Calculated properties

Compound & Case & Functional & Remark & Log10 of the reaction probability per collision from the gas (300 °C, if the layer doesn't block it) \\
\hline
decomposition of NH$_{3}$* to NH$_{2}$* + H* over Mo(110) in the presence of coadsorbed cyclopentadienyl (Cp) at 1.7 nm⁻² & 1.75 nm² of surface per periodic cell & harmonic transition-state theory on RPBE//rev-vdW-DF2 & any barrier to entering the layer is left out & -7.4 \\